Simulation summary

Crystal & Symmetry & System & Functional & Work function [eV] \\
\hline
niobium(IV) selenide (NbSe$_{2}$) & - & 2D slab & rSCAN & 5.70 \\
K-La-Al compound KLaAl$_{8}$ & C2/m & (010) surface plane, 4.4 Å thick & GGA-PBE & 3.65 \\
niobium tin sulfide NbSnS$_{4}$ & P2/m & 2D slab, layer number N = 1 & r2SCAN+D3(BJ)-ATM & 5.74 \\
hafnium vanadium oxide HfVO$_{4}$ & P2$_{1}$ & (100) surface plane, 14.4 Å thick & GGA-PBEsol & 5.13 \\